{"compound": "intermetallic Sc3Rh", "space_group": "Pnma, no. 62", "system": "(010) facet, 12.6 Å thin film", "method": "GGA-PBEsol", "surface energy [J/m2]": 1.39}
{"compound": "intermetallic MgTaNi2", "space_group": "P4/mmm, no. 123", "system": "(110) facet, 8.7 Å thin film", "method": "r2SCAN+rVV10", "density of states within about 0.2 eV of the Fermi level [states/eV per atom]": 0.542}
{"compound": "Pt4Ag2Se3S3", "space_group": "P3m1", "method": "PET-OMat-S+D3(BJ) (machine-learned potential)", "volume [Å³/atom]": 18.9}
{"compound": "TaPtGe", "space_group": "P21/m", "method": "MACE-MPA-0 (machine-learned potential)", "shear modulus (Hill average) [GPa]": 50.17, "Young's modulus (Hill average) [GPa]": 135.8, "Poisson's ratio (Hill average)": 0.353, "longitudinal speed of sound in a polycrystal [km/s]": 3.859, "transverse speed of sound in a polycrystal [km/s]": 1.840, "elastic Debye temperature [K]": 240.8}
{"compound": "intermetallic Ta3Mo", "space_group": "P2_1/m, no. 11", "system": "(001) facet, 11.0 Å thin film", "method": "r²SCAN", "computed band gap [eV]": 0.00}
{"compound": "WNi4", "space_group": "I4/m", "method": "DFT-LDA", "remark": "doubtful: it includes the strain energy of another functional's geometry", "energy of formation [eV/atom]": -0.14}
{"compound": "orthorhombic BeSiN2", "space_group": "Pna21", "system": "Bi substituting for Be, 1 in 8", "method": "GGA-PBEsol", "net spin moment of the cell [μB]": 0.969, "largest spin moment on one atom [μB]": 0.117}
{"compound": "Y2RuCo", "space_group": "Fm-3m", "system": "(110) surface, 7.1 Å film", "method": "WC", "remark": "doubtful: it includes the strain energy of another functional's geometry", "surface energy [J/m2]": 1.80}
{"compound": "ZrTeS4", "space_group": "C2/m, no. 12", "method": "GLLB-SC", "hole mass (harmonic mean over directions) [m_e]": 0.367}
{"compound": "KNa2CrO4 (potassium sodium chromium oxide)", "space_group": "I-42m, no. 121", "system": "(100) facet, 14.4 Å thin film", "method": "r²SCAN", "surface energy [J/m2]": 0.51}
{"compound": "ZrCuSi2 (zirconium copper silicide)", "space_group": "P4/nmm, no. 129", "system": "(100) facet, 3.7 Å thin film", "method": "GGA-PBEsol", "work function [eV]": 4.69}
{"compound": "intermetallic BaSr", "space_group": "P6_3/mmc, no. 194", "system": "neutral Ba vacancy, 36-atom supercell, Ba-rich conditions", "method": "r²SCAN", "defect formation energy [eV]": 1.06}
{"compound": "Ti4CSb2", "space_group": "I4/mmm, no. 139", "system": "(001) facet, 21.0 Å thin film", "method": "r2SCAN+SOC", "density of states within about 0.2 eV of the Fermi level [states/eV per atom]": 0.872}
{"compound": "Ca2Ga7Ge", "space_group": "P-4m2", "system": "neutral Ga vacancy (site 2 of 5), 30-atom cell, from the pure elements", "method": "PET-MAD-S 1.6 (machine-learned potential)", "defect formation energy [eV]": 0.53}
{"compound": "lead tetraborate", "space_group": "Pmn2_1, no. 31", "system": "Ga substituting for Pb, substitution level 1/4", "method": "r²SCAN", "net spin moment of the cell [μB]": 1, "largest spin moment on one atom [μB]": 0.267}
{"compound": "intermetallic BaSr2Zn4", "space_group": "Immm, no. 71", "method": "PET-OMat-S (machine-learned potential)", "volume [Å³/atom]": 30.9}
{"compound": "C15 TaV2", "space_group": "Fd-3m, no. 227", "system": "Mn substituting for Ta, substitution level 1/8", "method": "r²SCAN", "lattice constant a [Å]": 7.083, "mean distance from the doped site to its 16 nearest neighbours [Å]": 2.967, "change in volume per atom [%]": -0.798}
{"compound": "SrLa3Al8", "space_group": "P3m1", "system": "Ga substituting for Al (site 1 of 4), 1 in 24", "method": "r²SCAN", "substitution energy [eV]": -0.15}
{"compound": "Mo2N3 (molybdenum nitride)", "space_group": "Cm, no. 8", "system": "neutral C interstitial, 30-atom supercell, N-rich conditions", "method": "r²SCAN", "defect formation energy [eV]": 3.21}
{"compound": "intermetallic PdNiCu2", "space_group": "R-3m, no. 166", "method": "DFT-LDA", "computed band gap [eV]": 0.00}
{"compound": "VCr3Pt12", "space_group": "Im-3m", "method": "DFT-LDA", "magnetocrystalline anisotropy (positive for an easy axis) [meV/atom]": 0.000, "magnetocrystalline anisotropy per volume (positive for an easy axis) [MJ/m³]": 0.000, "orbital moment of the most magnetic element [μB]": 0.131, "energy of mixing from VPt3 and CrPt3 in the Pm-3m structure [meV/atom]": -12.85, "Poisson's ratio (Hill average)": 0.306, "longitudinal speed of sound in a polycrystal [km/s]": 4.960}
{"compound": "Sc2InSe (scandium indium selenide)", "space_group": "R-3m, no. 166", "system": "(11-20) facet, 5.4 Å thin film", "method": "HISS", "work function [eV]": 3.26}
{"compound": "intermetallic Sr4Ca3Zn2", "space_group": "C2/m, no. 12", "method": "SevenNet-l3i5 (machine-learned potential)", "remark": "doubtful: it relaxed to a cell whose proportions differ from the given one's by over 8%", "bulk modulus [GPa]": 12}
{"compound": "intermetallic Nb2IrCo3", "space_group": "P6_3/mmc, no. 194", "system": "(10-10) facet, 4.1 Å thin film", "method": "HSE12s", "remark": "doubtful: it includes the strain energy of another functional's geometry", "surface energy [J/m2]": 2.72}
{"compound": "intermetallic TiV6Mo5", "space_group": "Cmmm, no. 65", "method": "r²SCAN", "lattice constant a [Å]": 4.321, "lattice constant b [Å]": 13.04, "lattice constant c [Å]": 6.126, "density [g/cm³]": 8.015, "mean distance to the nearest neighbour [Å]": 2.633, "shortest distance between two atoms [Å]": 2.623}
{"compound": "Ba2MnTe3 (barium manganese telluride)", "space_group": "Pnma, no. 62", "system": "S substituting for Te (site 3 of 3), substitution level 1/24", "method": "r²SCAN", "remark": "not the ground state", "lattice constant a [Å]": 9.784, "lattice constant b [Å]": 4.768, "lattice constant c [Å]": 18.99, "mean distance from the doped site to its nearest neighbour [Å]": 2.359, "change in volume per atom [%]": -0.976}
{"compound": "BaSrB2F10", "space_group": "Imm2, no. 44", "method": "GGA-PBEsol", "remark": "doubtful: the cell and its end members may not have kept one structure", "energy of mixing from BaBF5 and SrBF5 in the Amm2 structure [meV/atom]": 1.612}
{"compound": "intermetallic MoPd8", "space_group": "I4/mmm, no. 139", "system": "(110) facet, 11.6 Å thin film", "method": "GGA-PBEsol", "density of states within about 0.2 eV of the Fermi level [states/eV per atom]": 0.944}
{"compound": "Zr2Ti3N5 (zirconium titanium nitride)", "space_group": "Immm, no. 71", "system": "(010) facet, 4.4 Å thin film", "method": "r2SCAN+SOC", "remark": "doubtful: it includes the strain energy of another functional's geometry", "surface energy [J/m2]": 1.49}
{"compound": "Sr4Al3Ga3", "space_group": "Amm2", "method": "HSE", "density of states within about 0.4 eV of the Fermi level [states/eV per atom]": 0.474}
{"compound": "NaAgTe2O7", "space_group": "Imma, no. 74", "method": "r²SCAN", "density of states within about 0.4 eV of the Fermi level [states/eV per atom]": 0.186, "energy of mixing from Ag2Te2O7 and Na2Te2O7 in the Imma structure [meV/atom]": -5.604}
{"compound": "intermetallic Co3PtNi2", "space_group": "C2/m, no. 12", "method": "r2SCAN+rVV10", "computed band gap [eV]": 0.00}